Computed values

compound; symmetry; case; method; remark; result
Ag2CuAsSe4; Ama2, No. 40; -; LDA; -; average DOS within approximately ±0.4 eV of the Fermi level 0.537 states/eV per atom
Sr3LiPd3; Cmcm, No. 63; -; r²SCAN+SOC; -; average DOS within approximately ±0.4 eV of the Fermi level 0.404 states/eV per atom
PuPt3; P4/mmm, No. 123; -; PBEsol+SOC; not the ground state; "average DOS within approximately ±0.4 eV of the Fermi level 1.788 states/eV per atom; largest single-site spin moment (m_max) 4.017 μ_B; maximum absolute site-resolved orbital moment m_orb 3.691 μ_B"
Ta2OsIr2NiZn2; C222; at 10 GPa; PBEsol; -; average DOS within approximately ±0.4 eV of the Fermi level 0.405 states/eV per atom
TaCu6Al5; Cmmm, No. 65; ε_biax = +2.4% in the (001) plane; r²SCAN+SOC; -; "average DOS within approximately ±0.4 eV of the Fermi level 0.377 states/eV per atom; E_strained − E_unstrained 3.124 meV per atom; direction-averaged in-plane stress σip (positive for tension) 1.343 GPa"
Nb3GeO6; P6322, No. 182; ε_biax = +1.6% in the (0001) plane; LDA; -; average DOS within approximately ±0.4 eV of the Fermi level 0.431 states/eV per atom
BaSrZrTaO6; I-4m2, No. 119; -; r2SCAN; -; average DOS within approximately ±0.4 eV of the Fermi level 0.196 states/eV per atom
Nb2W2S7Se; P3m1, No. 156; +3.6% [1-100]/[0001] shear strain; r²SCAN+D3(BJ); -; "average DOS within approximately ±0.4 eV of the Fermi level 0.359 states/eV per atom; E_strained − E_unstrained 0.875 meV per atom; shear stress τ 0.372 GPa"